Simulation summary

Q: What does r²SCAN give for Nb5Pd in Cmmm (no spin)?
A: The volume is 18 A^3/atom.

Q: What does r²SCAN give for Co₂Mn₂Si₃PN₈ in P-4?
A: The mass per unit volume is 4.64 g/cc, the energy above the lowest-energy combination of other phases is 68 meV atom⁻¹ and the cohesive energy of the solid is 5.22 eV per atom.